Computed values

[r2SCAN meta-GGA] Al3ZnSc4(01-15) slab (space group #166): work function = 3.8 eV
[DFT (PBEsol)] zirconium digermanide (ZrGe2) (space group #63), (010) face: work function = 4.2 eV
[r2SCAN meta-GGA] Hf2BC(111) slab (space group #63): work function = 3.8 eV
[r2SCAN meta-GGA] ordered Hf0.5Ti0.5B2(10-12) slab (space group #191): work function = 4.4 eV
[r2SCAN meta-GGA] Al2Fe3B2(111) slab (space group #65): work function = 4.8 eV
[r2SCAN meta-GGA] AcHf2N3 (space group Immm), (105) surface: work function = 2.5 eV
[r2SCAN+rVV10] SbTe2(0001) slab (space group #164): work function = 5.2 eV
[r2SCAN meta-GGA] IrAl3 (space group P63/mmc), (20-21) surface: work function = 4.0 eV
[r2SCAN meta-GGA] Rh3SmC(111) slab (space group #221): work function = 4.3 eV
[r2SCAN meta-GGA] Ba3ZnAl4 (space group Pmmn), (100) surface: work function = 2.8 eV
[r2SCAN meta-GGA] Pd4SrP2(100) slab (space group #136): work function = 2.8 eV
[r2SCAN meta-GGA] Ir3Fe(221) slab (space group #221): work function = 5.0 eV
[r2SCAN+rVV10] Sc4NCl5(100) slab (space group #12): work function = 2.8 eV
[r2SCAN meta-GGA] PtTiSi(101) slab (space group #62): work function = 4.1 eV
[r2SCAN meta-GGA] ScNiAl2 (space group Cmcm), (041) surface, no spin: work function = 3.9 eV
[r2SCAN meta-GGA] C40 niobium disilicide(10-10) slab: work function = 4.0 eV [experiment: NbSi2 (P6222): work function = 4.19 eV (298 K)]
[r2SCAN meta-GGA] Cu2BaAs4(133) slab (space group #70): work function = 4.0 eV
[r2SCAN meta-GGA] Ga2FeMn(110) slab (space group #123): work function = 4.1 eV
[r2SCAN meta-GGA] HfZr2Si2 (space group P4/mbm), (210) surface: work function = 3.7 eV
[r2SCAN meta-GGA] Ta5N6(10-12) slab (space group #193): work function = 3.4 eV
[r2SCAN meta-GGA] AlZn5Ni6(001) slab (space group #10), NM calculation: work function = 4.8 eV
[r2SCAN meta-GGA] Sn4PtCo(100) slab (space group #123), NM calculation: work function = 4.5 eV
[r2SCAN meta-GGA] MnPd4Au3 (space group I4/mmm), (114) surface: work function = 5.0 eV
[r2SCAN meta-GGA] PdWTi2(111) slab (space group #225): work function = 4.0 eV
[r2SCAN meta-GGA] OsTh3Te2(001) slab (space group #62): work function = 3.4 eV
[r2SCAN meta-GGA] Mg3Pd (space group P63/mmc), (10-12) surface: work function = 3.6 eV
[r2SCAN meta-GGA] CuCo2Ge2(210) slab (space group #62): work function = 4.5 eV
[r2SCAN meta-GGA] HfVMo (space group Imma), (001) surface: work function = 3.7 eV
[r2SCAN+rVV10] Cu2S3(100) slab (space group #43): work function = 5.4 eV
[r2SCAN meta-GGA] Pt3Co8(113) slab (space group #12): work function = 5.1 eV
[r2SCAN+rVV10] Ir2Mn(101) slab (space group #139): work function = 4.7 eV
[r2SCAN meta-GGA] Ni2Sc4C5(120) slab (space group #25), NM calculation: work function = 3.2 eV